First-principles data

anatase TiO2 in I4_1/amd, Bi(Ti) defect, spin-polarized, total moment 1 μB at charge state 0 and 0 μB at charge state -1
functional: HSE06
remark: one charge is never the lowest (negative U)
transition level above valence band (0/-1): 2.34 eV
transition level below conduction band (0/-1): 1.34 eV

BiSbTe3 in P2/m, Rh(Bi) defect, ordered phase of the alloy, optimal growth conditions for incorporation, chemical potentials of -1.4 eV (Rh) and -0.61 eV (Bi) relative to their elemental references
functional: r²SCAN+rVV10 with HSE06 band edges
remark: an unsure finite-size correction; the defect may not keep this charge in a larger cell; not checked against measurements
formation energy with Fermi level at valence band top (charge -1): 1.74 eV
formation energy with Fermi level at valence band top (charge -2): 2.56 eV

Ta in Im-3m, P(i) diffusion, at the highest-energy saddle point for 3D diffusion, P coordinated by 8 Ta
functional: r2SCAN
shortest P-Ta distance: 2.33 Å
distance of P from the nearest ideal Ta site: 1.85 Å
length of P's hop: 1.65 Å

BP (F-43m) with Se on 6.25% of the P sites (2.7×10²¹ cm⁻³), periodic array of neutral dopants, at the undoped r2SCAN lattice, no spin-orbit coupling
functional: HSE06 on r²SCAN geometries
remark: this method missed its lab check
Fermi level above the valence band edge: 2.357 eV
optical effective mass of the electrons: 0.434 m_e
unscreened plasma energy: 2.92 eV

wurtzite AlN in P63mc, Zr on Al's site next to a vacancy of N, charge 0, spin 1, about Cs symmetry, nucleus: Al with 4 N at 1.87 to 1.90 Å, 5.31 Å from the atom with the most spin, mean of 2 alike
functional: PBEsol on HSE06 geometries
quadrupole coupling eQVzz/h of ²⁷Al: 1.80 MHz
net spin on the atom (in its Voronoi cell): 0.007 electrons

bare Ge(100), with buckled dimers (p(2×2)), C atom (bonded to 2 O and C, and to Ge of the surface) of intact adsorbed CF3COOH, coverage 0.78 per nm²
functional: PBEsol ΔSCF on r²SCAN+rVV10 geometries
remark: not checked against measurements
core-level C 1s binding-energy shift (relative to C bonded to 2 O and C in gaseous CF3COOH): -4.69 eV

adsorbed tantalum cluster of 5 atoms on clean RuAl(110), lowest-energy isomer identified, without surface reaction
functional: RPBE
remark: the same calculation in r2SCAN+rVV10 missed its lab check
binding energy per atom against isolated adatoms (positive if bound): 0.00 eV
energy to detach one atom as an isolated adatom: 0.18 eV
energy per atom relative to the bulk metal: 0.76 eV
binding energy per atom against free atoms (positive if bound): 6.72 eV
energy to split into adsorbed clusters of 3 and 2 atoms: 0.90 eV

[Co(C10H12N2O8)]- in aqueous media, octahedral, singlet, ligand bound by 2 amine N and 4 carboxyl O; ligand, in any protonation state: ethylenediaminetetraacetate
functional: ωB97M-V/SMD//B3LYP-D4 with 12 explicit outer waters
total intrinsic atomic orbital charge on the outer waters: -0.50 e